Hf-substituted perovskite SrTiO3 (1 Hf on Ti sites per 4 formula units), (111) film at +2% biaxial strain, space group P1 | DFT (LDA) (remark: not checked against measurements; for one orientation of the dopants) | elastic strain energy relative to the stress-free state: 45.5 meV per formula unit | average in-plane normal stress (positive in tension): 6.1 GPa
rutile TiO2, (110) film strained 50% of the way to the lattice of SnO2, space group Ima2 | DFT-PBEsol (remark: not checked against measurements; its symmetry isn't settled) | elastic strain energy relative to the stress-free state: 88.8 meV per formula unit | average in-plane normal stress (positive in tension): 11.4 GPa | in-plane misfit strain from the basal lattice constant (tensile positive): 1.91 % | in-plane strain ε_c imposed through lattice constant c (tensile > 0): 4.63 %